First-principles data

Calculations on Cu diffusion along the coincidence interface of Ru(0001) with bcc Ta(110) (matched at 6:5 surface cells, rotated by 19.5°, Ta strained by 0.2% and -1.8%) with DFT-r2SCAN (remark: this method missed its lab check; an idealized interface; metastable, as the host can rebuild around the defect) yield a Cu_Ru–V_Ru pair migration barrier along [2-1-10] of 1.77 eV, a Cu_Ru–V_Ru pair migration barrier along [01-10] of 1.77 eV and an Em of the Cu interstitial/interstitialcy along [2-1-10] of 1.14 eV.